First-principles data

crystal; space group; functional; highest LO frequency of the IR-active modes [cm⁻¹]
CsHf₂(PO₄)₃; R3̄c; r2SCAN meta-GGA; 1210
Cs₃CoBr₅; I4/mcm; r2SCAN+U+rVV10 and HSE06; 256
CuSeO₄·H₂O; P1̄; r2SCAN and HSE06; 3546
Pb₂YSbO₆; C2/c; r2SCAN meta-GGA; 718
Tl3SbS4; P-1; r2SCAN and r2SCAN+rVV10; 382
CoGeO3; C2/c; r2SCAN+U and HSE06; 861
BaAu₂GeS₄; I222; r2SCAN and r2SCAN+rVV10; 388
Rb₃VF₆; C2/m; r2SCAN+U and HSE06; 562